{"compound": "HfO2/SiO2 gate stack on Si(110)", "system": "O atom (bonded to 3 Hf at 2.02 to 2.28 Å; 5.2 Å from the defect's centre; 3.2 Å into the amorphous HfO2 from the SiO2/HfO2 interface nearest the channel's lower face) at interstitial H (charge +1; 5.2 Å into the amorphous HfO2 from the SiO2/HfO2 interface nearest the channel's lower face) in a stack", "method": "HSE06", "remark": "one small model of the interface; includes a wider rearrangement of the stack", "O IAO charge (ground state) [e]": -0.77}
{"compound": "a-Al2O3 on a-InGaZnO4", "system": "O atom (bonded to 2 Ga at 1.78 to 1.95 Å and 1 Al at 1.94 Å; 3.9 Å from the defect's centre; 0.8 Å into the amorphous InGaZnO4 from the interface) at an O vacancy with added 2 H (charge +2; 1.7 Å into the amorphous InGaZnO4 from the interface) in a stack", "method": "HSE06", "remark": "one small model of the interface", "O IAO charge (ground state) [e]": -0.81}
{"compound": "SiO2 on (1-100) 4H-SiC", "system": "O atom (bonded to 1 C at 1.56 Å and 2 Si at 1.71 to 1.76 Å; 1.8 Å from the defect's centre; 0.8 Å into the amorphous SiO2 from the interface) at a Si dangling bond (backed by three C) (charge +1; 0.6 Å into the 4H-SiC from the interface) in a stack", "method": "HSE06", "remark": "one small model of the interface", "O IAO charge (ground state) [e]": -0.60}
{"compound": "SiO2 on Si(110)", "system": "O atom (bonded to 2 Si at 1.62 Å with an angle of 132°; 3.3 Å from the defect's centre; 2.5 Å into the amorphous SiO2 from the interface) at a Si dangling bond (backed by three Si, a centre of the Pb family) with added F (charge 0; 0.1 Å into the Si from the interface) in a stack", "method": "HSE06", "remark": "one small model of the interface", "O IAO charge (ground state) [e]": -0.91}